| Crystal | Symmetry | Case | Functional | Result |
|---|---|---|---|---|
| Mo3Nb2VS12 | - | ultrathin sheet, under an in-plane biaxial strain of +1.5% | DFT-PBEsol | work function 6.1 eV |
| LuAuSSe | I4_1md | - | DFT-PBE | density of states within about 0.2 eV of the Fermi level 0.214 states/eV per atom |
| La2CrAlO6 | R-3 | - | PET-OMat-S (machine-learned potential) | lowest optical phonon at the zone centre (negative if imaginary) 73.49 cm⁻¹ |
| Ni3Pb2S2 | R-3m | - | DFT-r2SCAN | energy of formation -0.4 eV per atom |